Q: What does harmonic transition-state theory on RPBE//rev-vdW-DF2 give for the reaction CH3CHC* → CH2CHC* + H* on Al-terminated γ-TiAl(110)?
A: The log10 of the forward rate constant in s⁻¹ (200 °C) is 1.1, the log10 of the forward rate constant in s⁻¹ (300 °C) is 3.2, the log10 of the forward rate constant in s⁻¹ (400 °C) is 4.6 and the log10 of the backward rate constant in s⁻¹ (300 °C, per site at unit coverages) is 3.4.

Task: estimate the rev-vdW-DF2 result for the reaction SiIOCH3* → SiOCH3* + I* on Si-terminated NbSi2(10-12) (remark: not checked against measurements; the surface itself rearranges).
Answer: reaction energy (each species adsorbed separately) -0.85 eV

Q: What does B2GP-PLYP-D3(BJ)//ωB97X-D3(BJ) give for dissociative electron ionisation of isolated Sc(OH)2 (products: Sc(OH), OH⁺, 2 e⁻) (remark: not checked against measurements)?
A: The thermochemical threshold energy at 0 K is 18.15 eV.

Q: What does r2SCAN ΔSCF on r2SCAN+rVV10 geometries give for a C atom (in C2H6N; bonded to 3 H and N; one of 4 alike) of reacted Sn(NMe2)4 (split into C4H12N2Sn (on W) and 2 × C2H6N (on W)) on bare (110)-oriented tungsten surface (0.88 nm⁻² coverage) (remark: not checked against measurements; other products may be lower)?
A: The core-level C 1s binding-energy shift (relative to C bonded to 3 H and N in gaseous Sn(NMe2)4, after adding the adsorbate-free surface's work function) is -0.65 eV, the initial-state part of the C 1s shift (relative to C bonded to 3 H and N in gaseous Sn(NMe2)4, after adding the adsorbate-free surface's work function) is 1.82 eV and the final-state (screening) part of the C 1s shift (relative to C bonded to 3 H and N in gaseous Sn(NMe2)4, after adding the adsorbate-free surface's work function) is -2.47 eV.

Q: What does HSE06 ΔSCF on r2SCAN+rVV10 geometries give for a C atom (bonded to 2 H, C and Ga; C-C 1.53 Å, C-Ga 2.00 Å; one of 2 alike) of intact adsorbed GaEt3 on unpassivated silicon (100) in the p(2×2) tilted-dimer structure (0.85 nm⁻² coverage) (remark: not checked against measurements; at best metastable, as a reacted form is lower)?
A: The core-level C 1s binding-energy shift (relative to C bonded to 2 H, C and Ga in gaseous GaEt3) is -1.50 eV.

Q: What does rev-vdW-DF2 give for atomic P adsorbed on Ni/Si-terminated NiSi(010) (axes b < a < c)?
A: The net Bader charge on the adsorbate is -0.88 e, the work function change on adsorption (one adsorbate per 1.16 nm²) is 0.04 eV and the highest harmonic wavenumber of the adsorbate is 321 cm-1.

Task: estimate the B2GP-PLYP-D3(BJ)//ωB97X-D3(BJ) result for the gas-phase dissociation MoCp2F2 → MoCp2F + F (remark: not checked against measurements).
Answer: bond dissociation energy at 0 K 4.03 eV

Task: estimate the PW6B95-D3(BJ)//ωB97X-D3(BJ) result for the gas-phase oxidative addition Rh(MeCp) + NH3 → RhH(MeCp)(NH2) (remark: the same calculation in ωB97M-V missed its lab check on transition metals' reaction enthalpies).
Answer: reaction enthalpy at 298 K -115.7 kJ/mol

Q: What does TASK give for a stack of HfO2/SiO2 on Si(001) (model 2) (interface 1, the upper (001) face of Si against SiO2) (remark: one small model of the interface; the same calculation in HSE06 missed its lab check)?
A: The valence band offset (VBM of Si less that of amorphous SiO2) is 3.73 eV and the conduction band offset (CBM of amorphous SiO2 less that of Si) is 3.76 eV.

Q: What does DFT-PBEsol give for perovskite-type SrTiO3 ((001) film clamped to the lattice of BaSnO3, space group Ima2, pseudocubic axes a ≤ b, single domain at 0 K and fixed strain) (remark: the same calculation in r2SCAN+rVV10 missed its lab check; the cell is polar, so this may be a frozen ferroelectric's response; omits the quantum motion that keeps real SrTiO3 non-polar)?
A: The permittivity between fields of ±1 MV/cm (normal to the film) is 38.5, the polarization induced by 1 MV/cm (normal to the film) is 3.32 μC/cm² and the energy density stored at 1 MV/cm (normal to the film) is 1.65 J/cm³.

Q: What does ωB97M-V//ωB97X-D3(BJ) give for the gas-phase dissociation Si(GeH3)(OMe)3⁻ → Si(GeH3)(OMe)2⁻ + OCH3 (remark: not checked against measurements; the ion is at best metastable)?
A: The dissociation energy at 0 K is 2.72 eV.

Task: estimate the r2SCAN+rVV10 result for the reaction N-SiH2Cl* + N2H4 → N-SiH2(NHNH2)* + HCl (co-reactant's ligand exchange; following N-H* + SiH2Cl2 → N-SiH2Cl* + HCl; the grafted Si is bonded to one NH of the surface) on β-Si3N4(0001), surface coverage 6.0 NH2 nm⁻² and 6.0 NH nm⁻² (1.50 nm² supercell) (remark: this method missed its lab check on barriers).
Answer: activation barrier (from the adsorbed state) 0.48 eV and transition-state energy (relative to the separated reactants) 0.01 eV

Q: What does r2SCAN+rVV10 give for a Cl atom (in ClH2HfO2; bonded to Hf; accepting an H bond from O) of the adsorbed product of the step O-HfCl2(OH)* + H2O → O-HfCl(OH)2* + HCl (earlier: HfCl4 binds at O-H and loses Cl as HCl, then H2O replaces the grafted group's Cl with OH, releasing HCl) on α-cristobalite SiO2(101) surface with 4.9 single silanol groups per nm² (0.61 nm⁻² coverage) (remark: the product may have lower forms)?
A: The bond length Cl-Hf is 2.41 Å, the hydrogen-bond length from H to its acceptor (accepted from O) is 2.24 Å and the height above the adsorbate-free surface's top heavy atom is 1.9 Å.

Q: What does LAK ΔSCF on r2SCAN geometries give for an O atom (neighbours Ga at 1.90 Å (which has 4 O), Zn at 1.97 Å (4 O), In at 2.24 Å (5 O), In at 2.28 Å (6 O)) in amorphous InGaZnO4 (cooled at 270 K/ps) (defect-free, quenched sample 8) (remark: not checked against measurements; a learned potential made the glass)?
A: The core-level O 1s binding-energy shift (relative to its element's mean in the defect-free film) is 0.71 eV.

Q: What does transition-state theory on rev-vdW-DF2//r2SCAN+rVV10 give for the reaction MoCl5 → MoCl4* + Cl* at a full inhibitor layer of acetylacetone (enol) (bound by Hacac → C5H7O2* + ½ H2; 2.7 per nm²), less one molecule per cell, on Co (0001), bare (A = 1.47 nm², P = 10 Pa) (remark: not checked against measurements; the product can fall back, so it assumes a further step that takes 1 s; with estimated vibrations)?
A: The log10 of the net rate per site in s⁻¹, ignoring competing reactions (250 °C) is -5.9, the log10 of the net rate per site in s⁻¹, ignoring competing reactions (400 °C) is -4.6 and the log10 of the net rate per site in s⁻¹, ignoring competing reactions (550 °C) is -3.8.

Task: estimate the DFT-PBEsol result for polar orthorhombic (Pca21) HfO2 with Y on 6.25% of the cation sites and F on 3.12% of the anion sites (stress-free, single Hf30Y2O62F2 special quasirandom structure, collective polarization reversal through the nonpolar tetragonal intermediate) (remark: not checked against measurements; the tetragonal structure is distorted).
Answer: switching barrier 74.5 meV per formula unit, energy of the reversed state relative to the start, with the dopants left in place 10.5 meV per formula unit and spontaneous polarization (half the charge switched along c) 50.5 μC/cm²